Calculated properties

Q: What does GGA-PBE give for a 2D sheet of I₂Mn (ε_xx = +2%, other strain components zero, x ∥ shortest lattice vector)?
A: The electron affinity is 4.1 eV.

Q: What does GGA-PBE give for ZnO in P63mc?
A: The elastic constant C13 is 87.76 GPa, the elastic constant C33 is 211.2 GPa, the elastic constant C44 is 35.83 GPa, the Poisson's ratio (Hill average) is 0.355, the longitudinal speed of sound in a polycrystal is 5.793 km/s and the transverse speed of sound in a polycrystal is 2.743 km/s.
In the lab, ZnO (hexagonal, P63mc) shows a Poisson's ratio of 0.358 (293 K, polycrystal average from single-crystal data). In the lab, ZnO (zincite, P63mc) shows a longitudinal speed of sound of 6.4 km/s and a transverse speed of sound of 2.803 km/s (polycrystal, 298 K, 99% dense, ultrasonic interferometry).

Q: What does PBE+D3(BJ) give for MoReS₂Se₂ in P3m1?
A: The density is 7.682 g/cm³, the mean distance to the nearest neighbour is 2.438 Å, the lattice constant a is 3.183 Å, the lattice constant c is 12.42 Å and the mean distance from the Re site to its 6 nearest neighbours is 2.472 Å.

Task: estimate the LDA+SOC result for MgP₂Sn in R3m.
Answer: formation energy -0.2 eV/atom

Task: estimate the GGA-PBEsol result for Mg₂SeTe in R3m (remark: doubtful).
Answer: hole mass (harmonic mean over directions) 0.431 m_e

Q: What does r2SCAN meta-GGA give for GeS₆SiSn in Cc (-2% isotropic strain within the (001) plane)?
A: The longest distance from Sn to its first shell of neighbours is 2.445 Å and the strain normal to the (001) plane is 1.752 %.

Task: estimate the GGA-PBE result for AsGa₂Sb in Pmm2 (-1.2% isotropic strain within the (100) plane).
Answer: longest distance from As to its first shell of neighbours 2.547 Å and strain normal to the (100) plane 0.653 %

Task: estimate the SevenNet-0 (machine-learned potential) result for α-P₂W.
Answer: formation energy -0.5 eV/atom